{"formula": "Mg3Zn8Al", "sg": "Cm", "case": "neutral Al antisite on the Mg site (Al_Mg) (next to 1 Al, 3 Mg and 12 Zn), vs. pure elements, 36 atoms/cell", "xc": "DFT (PBEsol)", "energy of formation [eV]": 0.67}
{"formula": "Zr7In", "sg": "Fm-3m", "case": "neutral H at an interstitial site (H_i), 32-atom supercell, In-rich conditions", "xc": "PET-MAD-S 1.6 (machine-learned potential)", "energy of formation [eV]": -0.76}
{"formula": "Mg4Pb4S7Se", "sg": "C2/m", "case": "neutral Mg-site vacancy (V_Mg) (next to 5 S and 1 Se), vs. pure elements, 32 atoms/cell", "xc": "DFT (LDA)", "remark": "doubtful: it includes the strain energy of another functional's geometry", "energy of formation [eV]": 4.28}
{"formula": "Ti2VC", "sg": "P6_3/mmc", "case": "neutral vanadium antisite on the Ti site, vs. pure elements, 32 atoms/cell", "xc": "OFR2", "remark": "doubtful: it includes the strain energy of another functional's geometry", "energy of formation [eV]": 0.07}
{"formula": "CsRbS2", "sg": "Imm2", "case": "neutral Cs-site vacancy (V_Cs), vs. pure elements, 32 atoms/cell", "xc": "DFT (PBEsol)", "energy of formation [eV]": 2.76}
{"formula": "SrRh2Sn2", "sg": "P4/nmm", "case": "neutral Sr vacancy, 30-atom cell, from the pure elements", "xc": "r²SCAN+D3(BJ)", "energy of formation [eV]": 3.81}
{"formula": "YPo", "sg": "Fm-3m", "case": "neutral Y antisite on the Po site (Y_Po), 32-atom supercell, Y-rich conditions", "xc": "DFT (PBEsol)", "remark": "doubtful", "energy of formation [eV]": 2.48}
{"formula": "MgSc2MoO6", "sg": "R3", "case": "neutral Sc antisite on the Mo site (Sc_Mo), vs. pure elements, 40 atoms/cell", "xc": "BEEF-vdW", "remark": "doubtful: it includes the strain energy of another functional's geometry", "energy of formation [eV]": -5.34}
{"formula": "Mn2Fe3Ni5", "sg": "P2/m", "case": "neutral Mn antisite on the Ni site (Mn_Ni) (site 3 of 3), vs. pure elements, 30 atoms/cell", "xc": "MACE-MPA-0 (machine-learned potential)", "energy of formation [eV]": 0.43}
{"formula": "Ge3Si", "sg": "I-42d", "case": "neutral Si vacancy, 64-atom cell, Ge-rich", "xc": "optB88-vdW", "remark": "doubtful: it includes the strain energy of another functional's geometry", "energy of formation [eV]": 1.68}
{"formula": "Mg2BiN", "sg": "R-3m", "case": "neutral Bi interstitial (Bi_i), vs. pure elements, 28 atoms/cell", "xc": "DFT (PBEsol)", "energy of formation [eV]": 5.32}
{"formula": "Mg3Zr", "sg": "P6_3/mmc", "case": "neutral Zr-site vacancy (V_Zr), 24-atom supercell, Zr-rich conditions", "xc": "SevenNet-l3i5 (machine-learned potential)", "energy of formation [eV]": 0.42}
{"formula": "Ba2ZnGa4Ge3", "sg": "P-4m2", "case": "neutral Zn antisite on the Ga site (Zn_Ga) (site 3 of 3), vs. pure elements, 30 atoms/cell", "xc": "hybrid DFT (HSE06)", "remark": "doubtful: it includes the strain energy of another functional's geometry", "energy of formation [eV]": 0.14}
{"formula": "InAl4As4Sb", "sg": "R3m", "case": "neutral Cu at an interstitial site (Cu_i), vs. pure elements, 40 atoms/cell", "xc": "PET-OMat-S+D3(BJ) (machine-learned potential)", "energy of formation [eV]": 1.31}
{"formula": "Ti6Sn2O", "sg": "Fm-3m", "case": "neutral O-site vacancy (V_O), vs. pure elements, 36 atoms/cell", "xc": "DFT (LDA)", "remark": "doubtful: it includes the strain energy of another functional's geometry", "energy of formation [eV]": 6.04}
{"formula": "Fe7Pt", "sg": "Im-3m", "case": "neutral Fe-site vacancy (V_Fe) (next to 8 Fe), 32-atom supercell, Pt-rich conditions", "xc": "PET-OMat-S (machine-learned potential)", "energy of formation [eV]": 1.95}
{"formula": "La8SiBi5", "sg": "I-4", "case": "neutral He at an interstitial site (He_i), vs. pure elements, 28 atoms/cell", "xc": "DFT (PBEsol)", "energy of formation [eV]": 0.94}
{"formula": "HfPt3S2Se6", "sg": "Cm", "case": "neutral Se antisite on the S site (Se_S) (next to 1 Hf and 2 Pt), vs. pure elements, 24 atoms/cell", "xc": "HSE06+D3(BJ)", "remark": "doubtful: it includes the strain energy of another functional's geometry", "energy of formation [eV]": 0.17}
{"formula": "MnFe4Co3", "sg": "R-3m", "case": "neutral Mn vacancy, 32-atom cell, from the pure elements", "xc": "DFT (PBEsol)", "energy of formation [eV]": 2.26}
{"formula": "LaCuPdSb2", "sg": "P4/nmm", "case": "neutral B at an interstitial site (B_i), vs. pure elements, 40 atoms/cell", "xc": "hybrid DFT (HSE06)", "remark": "doubtful: it includes the strain energy of another functional's geometry", "energy of formation [eV]": 2.37}
{"formula": "In2Ga4PAs5", "sg": "Cm", "case": "neutral As-site vacancy (V_As) (site 5 of 5), vs. pure elements, 36 atoms/cell", "xc": "hybrid DFT (HSE06)", "remark": "doubtful: it includes the strain energy of another functional's geometry", "energy of formation [eV]": 3.23}
{"formula": "ScNi2Zn", "sg": "P4/mmm", "case": "neutral Ni-site vacancy (V_Ni), vs. pure elements, 32 atoms/cell", "xc": "hybrid DFT (HSE06)", "remark": "doubtful: it includes the strain energy of another functional's geometry", "energy of formation [eV]": 1.16}
{"formula": "Sr2AuSb", "sg": "Fm-3m", "case": "neutral Au-site vacancy (V_Au), vs. pure elements, 32 atoms/cell", "xc": "DFT (r2SCAN)", "energy of formation [eV]": 1.14}
{"formula": "In4Al3PAs6", "sg": "R3m", "case": "neutral In interstitial, 42-atom cell, from the pure elements", "xc": "PBEsol+D3(BJ)", "remark": "doubtful: it includes the strain energy of another functional's geometry", "energy of formation [eV]": 2.53}
{"formula": "WTiMo2S8", "sg": "Pmm2", "case": "neutral S vacancy (next to 2 Mo and 1 W), 24-atom cell, from the pure elements", "xc": "r²SCAN+D3(BJ)-ATM+SOC", "remark": "doubtful: it includes the strain energy of another functional's geometry", "energy of formation [eV]": 3.52}
{"formula": "PbSnSSe", "sg": "P2/m", "case": "neutral Pb interstitial (Pb_i), vs. pure elements, 32 atoms/cell", "xc": "DFT (PBEsol)", "energy of formation [eV]": 2.67}
{"formula": "Ti3HfCN3", "sg": "Amm2", "case": "neutral C interstitial, 32-atom cell, from the pure elements", "xc": "DFT (LDA)", "remark": "doubtful: it includes the strain energy of another functional's geometry", "energy of formation [eV]": 4.61}
{"formula": "Ta2WN3", "sg": "P-6m2", "case": "neutral W-site vacancy (V_W), vs. pure elements, 24 atoms/cell", "xc": "AM05", "remark": "doubtful: it includes the strain energy of another functional's geometry", "energy of formation [eV]": 0.30}
{"formula": "W3SnS4Se4", "sg": "Pm", "case": "neutral Sn antisite on the W site (Sn_W) (next to 1 S and 5 Se), vs. pure elements, 24 atoms/cell", "xc": "r²SCAN+rVV10", "energy of formation [eV]": 3.90}
{"formula": "BaCa", "sg": "R-3m", "case": "neutral N at an interstitial site (N_i), 32-atom supercell, Ca-rich conditions", "xc": "hybrid DFT (HSE06)", "remark": "doubtful: it includes the strain energy of another functional's geometry", "energy of formation [eV]": -1.45}
{"formula": "LaNiGeN", "sg": "P4/nmm", "case": "neutral La-site vacancy (V_La), vs. pure elements, 32 atoms/cell", "xc": "SevenNet-l3i5 (machine-learned potential)", "energy of formation [eV]": 4.19}
{"formula": "VTi3C3N", "sg": "R3m", "case": "neutral C antisite on the N site (C_N), vs. pure elements, 32 atoms/cell", "xc": "SOGGA", "remark": "doubtful: it includes the strain energy of another functional's geometry", "energy of formation [eV]": 2.00}